Q: What does DFT-r2SCAN give for Ti6MoIr in Pm-3?
A: The density is 7.46 g/cm³, the energy above competing phases is 102 meV/atom, the cohesive energy is 5.35 eV/atom and the states at Fermi level is 1.60 per eV per atom.

Task: estimate the r²SCAN+rVV10 result for triclinic TiGeSe₃ in P1̄.
Answer: net magnetic moment 0.00 μB/atom

Q: What does DFT-r2SCAN give for triclinic Ba₅PdPb₄ in P1̄?
A: The net magnetic moment is 0.00 μB/atom.

Task: estimate the G₀W₀@r²SCAN result for tetragonal Cs₂KScBr₆ in I4/m.
Answer: least direct gap by G0W0 from r2SCAN 6.48 eV and excess of the least direct gap over the band gap by G0W0 from r2SCAN 0.00 eV

Q: What does DFT-r2SCAN give for tetragonal CeMg₅Ru₄ in P4/m?
A: The formation energy is -0.06 eV/atom.

Task: estimate the r²SCAN+U result for rhombohedral CoAlO₃ in R32.
Answer: volume 8.5 Å³/atom

Task: estimate the DFT-r2SCAN result for Y5Ir6Ga6 in Im-3m (no spin).
Answer: formation energy -0.73 eV/atom

Q: What does DFT-r2SCAN give for tetragonal YBe₂B₂ in I4/mmm?
A: The density is 4.06 g/cm³, the energy above competing phases is 105 meV/atom, the cohesive energy is 5.18 eV/atom and the states at Fermi level is 0.20 per eV per atom.

Task: estimate the DFT-r2SCAN result for tetragonal GdCo₄B₄ in P4₂/n.
Answer: density 7.99 g/cm³, cohesive energy 5.72 eV/atom and states at Fermi level 0.365 per eV per atom

Task: estimate the DFT-r2SCAN result for orthorhombic CaMgZrO₄ in Pmc2₁.
Answer: calculated least direct gap 3.44 eV

Q: What does DFT-r2SCAN give for cubic K₃OCl in Pm3̄m?
A: The volume is 27.1 Å³/atom.

Q: What does r²SCAN+U give for cubic quadruple perovskite CaMn₇O₁₂?
A: The shear modulus is 82.7 GPa and the Young's modulus is 218 GPa.